We ran PBE0 on monoclinic KDyC2O6 (C2/c) and found that its density is 4.06 g/cm³ and its energy above competing phases is -39 meV/atom.
When CsK2AuO (I4/mcm) is calculated with r2SCAN+rVV10, the volume is 30.7 Å³ per atom.
We ran HSE06 on orthorhombic CdCs2Te2 (Ibam) and found that its calculated band gap is 2.74 eV.
When cubic AlLiSi (F-43m) is calculated with r2SCAN, the density is 1.99 g/cm³, the energy above competing phases is -115 meV/atom and the cohesive energy is 3.53 eV/atom.
We ran r2SCAN+rVV10 on orthorhombic Th2CsTe6 (Amm2) and found that its bulk modulus is 33 GPa.
When orthorhombic Bi3SmO4Cl4 (Pmm2) is calculated with vdW-DF3-opt2 (remark: 4f moments left out), the net magnetic moment is 0.00 μB per atom.
We ran LDA+U, by the generalised Bloch theorem on monoclinic Fe3Ni2F10 (C2/m) and found that its gain of a spin spiral over the lowest collinear order, by the generalised Bloch theorem is 0.0 meV per magnetic atom.
When HoCu4Pb (F-43m) is calculated with r2SCAN, the formation energy is -0.14 eV per atom.